Calculated properties

Crystal, Symmetry, Functional, Heat of formation [eV/atom], measured
CdBr2, Pnnm, DFT (r2SCAN), -1.02, CdBr2 (R-3m): formation enthalpy = -1.1 eV/atom (298 K)
TiO2, C2/m, r2SCANh, -3.33, "TiO2 (rutile, P42/mnm): formation enthalpy = -944 kJ/mol (298 K)"